Simulation summary

Ga-doped tetragonal (P42/nmc) Hf0.5Zr0.5O2 with Ga on 12.5% of cation sites and compensating vacancies on 3.12% of O sites, in-plane cell vectors of the polar phase's (001) plane scaled by +2% biaxial strain, own orientation of lowest energy, one special quasi-random Hf14Zr14Ga4O62 cell; PBEsol (remark: not checked against measurements; the tetragonal cell is distorted, and is tetragonal only on average); calculated VBM–CBM gap (counting any defect levels) 3.76 eV
zinc blende AlN co-doped with 16.7% Mg and 16.7% Ti on the cation sites, fully relaxed Al32Mg8Ti8N48 supercell, one special quasi-random structure; r2SCAN (remark: the same calculation in HSE06 missed its lab check); calculated VBM–CBM gap (counting any defect levels) 2.17 eV